Simulation summary

| Compound | Case | Functional | Remark | Mean phonon-defect scattering rate from the force-constant change alone (4 THz) [ns⁻¹] | Mean phonon-defect scattering rate from the force-constant change alone (6 THz) [ns⁻¹] | Mean phonon-defect scattering rate from the force-constant change alone (8 THz) [ns⁻¹] | Mean phonon-defect scattering rate from the force-constant change alone (12 THz) [ns⁻¹] | Mean phonon-defect scattering rate from the force-constant change alone (16 THz) [ns⁻¹] | Mean phonon-defect scattering rate from the force-constant change alone (24 THz) [ns⁻¹] |
|---|---|---|---|---|---|---|---|---|---|
| diamond (carbon) | substitutional oxygen impurity (OC), defect charge +1, spin moment 1 μB, 1×10²⁰ defects per cm³, phonon-electron scattering not included | PBEsol (partly with r²SCAN force constants) + T-matrix and Boltzmann transport | the same calculation in r2SCAN missed its lab check on dopants that give free carriers; leaves out scattering by the defect's spin or reorientation; from a small supercell, whose images affect the defect strongly | 0.22 | 1.2 | 4.6 | 40 | 130 | 100 |